compound	symmetry	system	theory	remark	surface energy [J/m2]
cubic SrMg (110)	Pm3̄m	17.8 Å thick	DFT-PBE	-	0.49
orthorhombic HfTiSi₂ (010)	Pmc2₁	10.2 Å thick	PET-OMAD-S (machine-learned potential)	-	2.40
rock-salt KF (110)	-	9.4 Å thick	DFT-PBEsol	-	0.43
trigonal ScAlN₂ (112̄0)	P3m1	5.0 Å thick	DFT (LDA)	doubtful: it includes the strain energy of another functional's geometry	1.88
ZnSiPAs	R3m	(11-20) surface, 7.7 Å film	DFT (LDA)	-	0.83
L10 NiCu (110)	-	8.7 Å thick	MACE-MPA-0 (machine-learned potential)	-	1.86
rock-salt CaS (001)	Fm3̄m	8.5 Å thick	DFT-PBEsol	-	0.50
hexagonal NiSe	P63/mmc	(10-10) surface, 12.5 Å film	PW91	-	0.66
NiFe	P4/mmm	(110) surface, 6.9 Å film	EAM (force field)	-	1.67
YZnAsO	P4/nmm	(100) surface, 7.9 Å film	DFT (LDA)	doubtful: it includes the strain energy of another functional's geometry	1.21
rhombohedral Fe₂Ni₂AsP (112̄0)	R3̄m	5.6 Å thick	DFT-PBEsol	-	1.62
hexagonal ZrNiAl (101̄0)	P6̄2m	6.0 Å thick	DFT (r2SCAN)	doubtful: it includes the strain energy of another functional's geometry	2.28